Calculations on a surface Mo atom (bonded to 10 Mo, and to O and S of the adsorbate; 0.2 Å above the adsorbate-free surface's top heavy atom) beside reacted SOCl2 (split into S (on Mo), O (on Mo) and 2 × Cl (on Mo)) on Mo(110) (clean surface) (coverage 0.89 × 10¹⁴ cm⁻²) with r²SCAN on r²SCAN+rVV10 geometries (remark: other products may be lower) yield a Bader charge of Mo (ground state) of 0.48 e and a Bader charge of Mo (with the core hole, counting its charge) of 0.05 e.